Computed values

DFT-PBEsol gives the Si2CGe(11-20) surface (space group No. 156) (6.8 Å film) a ⟨dNN⟩ of 1.990 Å, a height difference between the highest and lowest nuclei in the film of 6.762 Å and a minimum nearest-neighbour distance of 1.820 Å.

DFT-PBE gives the Mg_Al defect (site 1 of 2) in InGaAl2N4 (space group No. 8) (12.5% Mg) (remark: doubtful) a total spin moment ms of the cell of 0.404 μ_B and a highest spin magnetic moment among all atomic sites of 0.125 μ_B.

DFT (LDA) predicts that the (001) surface of rock-salt TaC (space group Fm-3m) (4.5 Å film) has a density of electronic states g(E) within roughly 0.2 eV on either side of the Fermi level of 0.329 states/eV per atom.

DFT-PBEsol gives the S_N defect in LaNiBN (space group No. 129) (25% S) a density of electronic states g(E) within roughly 0.4 eV on either side of the Fermi level of 0.426 states/eV per atom.